DFT results

Q: What does PET-OMat-S (machine-learned potential) give for HfNiGe (F-43m)?
A: The shear modulus (Hill average) is 84.36 GPa, the Young's modulus (Hill average) is 211.2 GPa, the elastic constant C11 is 252.3 GPa, the elastic constant C12 is 86.68 GPa, the elastic constant C44 is 85.42 GPa and the Poisson's ratio (Hill average) is 0.252.

Q: What does PBE+U give for cubic Cu$_2$Se (Pn-3m)?
A: The shear modulus (Hill average) is 2.17 GPa, the Young's modulus (Hill average) is 6.39 GPa, the elastic constant C11 is 45.24 GPa, the elastic constant C12 is 43.40 GPa and the elastic constant C44 is 3.79 GPa.